Calculated properties

Compound, Symmetry, Case, Method, Remark, Result
amorphous InGaZnO4 (cooled at 3 K/ps), -, "O atom (neighbours Ga at 1.87 Å (which has 5 O), Zn at 1.95 Å (4 O), In at 2.18 Å (6 O); 3.51 Å from the defect) at an O vacancy holding one H (charge -1; as H on metal; the missing O was bonded to 1 In, 1 Ga and 1 Zn; nearest metals In at 1.7 Å, Ga at 1.8 Å, Zn at 2.1 Å, Zn at 2.8 Å and Ga at 3.1 Å)", HSE06 on r²SCAN geometries, "such values missed their lab check; a learned potential made the glass; metals trap two of the electrons, and in HSE06 such forms are almost never as stable as charge +1", ¹⁷O quadrupole coupling C_Q (eQV_zz/h) 3.08 MHz; quadrupole asymmetry parameter η 0.27
amorphous oxide of In and Zn in the atomic ratio 1:3, -, "Zn atom (bonded to 3 O; to 4 O without the defect; 2.98 Å from the defect) at interstitial H (charge -1; as a hydroxyl; nearest metals In at 2.3 Å, Zn at 2.4 Å, Zn at 2.6 Å, In at 2.7 Å and Zn at 2.7 Å)", DFT (r2SCAN), "such values missed their lab check; a learned potential made the glass; it may ionize in a larger cell; metals trap two of the electrons, and in HSE06 such forms are almost never as stable as charge +1", ⁶⁷Zn C_Q 22.6 MHz; quadrupole asymmetry parameter η 0.86
WSi2 (tungsten disilicide), I4/mmm, "C11b structure, uniaxial strain perpendicular to (110), in-plane lattice parameters fixed", DFT (r2SCAN), not checked against measurements; in r2SCAN an instability sets in before the peak, "theoretical strength in uniaxial strain, taken at the first true-stress peak 43.0 GPa; nominal tensile strain at the stress maximum 21 %; ideal strength normalized by the longitudinal modulus 0.085"
substitutional Co on the Mo site at the (112)[1-10] symmetric tilt grain boundary of C11b MoSi2, -, areal solute density 1.22 atoms/nm², DFT (r2SCAN), not checked against measurements, E_seg at the most stable site vs. the same site type in bulk MoSi2 (negative if bound) -0.57 eV
Cl-terminated Si(001)-(2×1) stepped surface whose SB step edges are rebonded, -, "reaction Si2H6(g) + Cl* → SiH3* + SiH3Cl(g) (exchange with a surface group; the two bonds swap partners) at a surface Si atom that is rebonded to a step, cell cross-section 4.73 nm² parallel to the surface", rev-vdW-DF2//r²SCAN+rVV10, not checked against measurements, E_ads of the unreacted molecule (negative = bound) -0.30 eV
Pt2Al3, P-3m1, -, r²SCAN + defect scattering theory, not checked against measurements; this defect holds the excess only above a site fraction of about 4e-10 at 400 °C, "ρ_0 per at.% excess Al (dilute limit, Al_Pt antisites) 9.25 μΩ cm"
NiAl (nickel monoaluminide), Pm-3m, "freestanding 1.07 nm thick membrane with (111) surface orientation, made, 13 atomic layers, Al-terminated on both sides, ordered Cl adlayer of 7.1 atoms/nm² on the top surface", DFT (r2SCAN), this method missed its lab check on elements' work functions, mean work function φ (upper and lower surfaces) 5.45 eV
free-standing monolayer MoS2 (2H) under 2% biaxial tension, -, -, rev-vdW-DF2, such values missed their lab check, VBM relative to the vacuum level -6.06 eV